{"compound": "reaction Mo(CH3C(CH2)(CH3)N)((CH3)3CN)* → Mo((CH3)3CN)* + CH3C(CH2)(CH3)N* on Si-terminated Mo5Si3(110)", "method": "rev-vdW-DF2", "Mo-N distance in the transition state (breaking bond) [Å]": 2.86, "magnitude of the transition state's imaginary frequency (rigid slab) [cm-1]": 136, "net Bader charge on the adsorbate in the transition state [e]": -1.70, "zero-point correction to the forward barrier [eV]": -0.07}